First-principles data

According to r2SCAN, TaTi2SiC4 (space group P3m1) (-2.4% uniaxial strain along [0001], other dimensions held) (remark: without LO-TO splitting) has a maximum zone-center phonon frequency (no LO-TO splitting) of 792 cm^-1. At the PBEsol level, BaLuF5 (space group P4/mmm) shows a volume per atom of 13.5 Å³ per atom. At the RPA@r2SCAN level, Sc2S2Se (space group Immm) shows a formation energy from the elements of -2.13 eV per atom. According to PBEsol, Pb2Sn2SSe3 (space group Pmm2) has a wavenumber of the lowest-lying optical phonon at the Brillouin zone centre (negative if imaginary) of -89.66 cm^-1.